Calculated properties

Task: estimate the r2SCAN+rVV10 result for NaAuSc6I12 in R-3.
Answer: E_f -1.32 eV per atom

Task: estimate the the study of doping limits (r2SCAN, against HSE06's band edges) result for Cu3Cd2In3Si4S16 in P-4.
Answer: Fermi-level limit for hole doping, measured upward from the top of the valence band 0.75 eV, depth of the n-type pinning level below the bottom of the conduction band 1.01 eV and lesser of the p-type doping limit above EV and the n-type doping limit below EC 0.75 eV

Q: What does r2SCAN+rVV10 give for Lu3Zr2Bi3 in P63/mcm?
A: The bulk modulus B is 86 GPa.

Task: estimate the r2SCAN meta-GGA result for Ni6GeP2 in P-62c.
Answer: ρ 8.03 g/cm3, decomposition energy (negative if stable) 22 meV atom⁻¹, cohesive energy of the solid 4.72 eV per atom and Fermi-level density of states 0.52 per eV per atom